First-principles data

With DFT (LDA), we obtain for PbAl2HfO6 (P4/mmm, no. 123) a calculated minimum direct band gap of 2.949 eV.